HSE06 on r2SCAN geometries predicts that manganese on the aluminum sublattice at the Al core of an undissociated 60° perfect dislocation in AlAs (F4̄3m) (Burgers vector 1/2⟨110⟩, line along ⟨110⟩, glide plane (111), core structure: glide set, with a 5/7 ring and a single period, one defect per 16.1 Å of line) (remark: not checked against measurements) has a thermodynamically stable defect charge state at the core, midgap Fermi level of -1 e, an equilibrium charge state q in the bulk for EF = E_VBM + Eg/2 of -1 e, a +1/0 charge-state transition energy in the bulk crystal, away from the dislocation, referenced to the bulk valence band edge of 0.03 eV and a 0/-1 charge-state transition energy in the bulk crystal, away from the dislocation, referenced to the bulk valence band edge of 0.34 eV.
HSE06 on r2SCAN geometries predicts that an additional Sb atom in organosilicate glass (SiCOH) containing one CH3 group for every three Si (EF at midgap) (remark: not checked against measurements; the glass is a bond-switching model) has an equilibrium charge state of 0.00 e.